Computed values

According to HSE06, monoclinic Ra<sub>2</sub>LaMoO<sub>6</sub> (C2/m) has a formation energy of -2.71 eV per atom.
At the PBEsol level, cubic Sc<sub>4</sub>MgMn (F-43m) shows a formation energy of 0.06 eV per atom.
According to LDA, Ti2RuCu2 (I4/mmm) has a formation energy of -0.37 eV per atom.
According to HSEsol, PbMg2O4 (P4122) has a formation energy of -1.99 eV per atom.
At the r²SCAN level, tetragonal BaYGe<sub>2</sub> (P4/mmm) shows a formation energy of -0.64 eV per atom.
According to r2SCAN+rVV10, tetragonal Hg<sub>4</sub>SiO<sub>4</sub> (I4<sub>1</sub>/a) has a formation energy of -1.19 eV per atom.
According to r²SCAN, Fe5Pd (P4/mmm) has a formation energy of -0.03 eV per atom.
At the r²SCAN level, orthorhombic W<sub>6</sub>B (Amm2) shows a formation energy of 0.03 eV per atom.
According to r²SCAN, hexagonal chromium(II) sulfide (P6<sub>3</sub>/mmc) has a formation energy of -0.87 eV per atom. As measured, CrS (phase not stated) has a formation enthalpy of -155.7 kJ/mol, or -0.8069 eV/atom (298 K).
At the r2SCAN+U level, orthorhombic Mn<sub>2</sub>TiO<sub>6</sub> (Pnc2) shows a formation energy of -2.30 eV per atom.
At the r²SCAN level, orthorhombic GaRhF<sub>6</sub> (Imma) shows a formation energy of -2.32 eV per atom.
At the r²SCAN level, tetragonal NdFeSi (P4/nmm) shows a formation energy of -0.49 eV per atom.
According to r²SCAN, trigonal TiTaCr (P3m1) has a formation energy of 0.07 eV per atom.
According to r²SCAN, AlTiGeF9 (F23) has a formation energy of -3.33 eV per atom.
At the r²SCAN level, triclinic W<sub>2</sub>Ge (P-1) shows a formation energy of 0.13 eV per atom.
At the r²SCAN level, Mg5Fe3H20 (I-4) shows a formation energy of -0.21 eV per atom.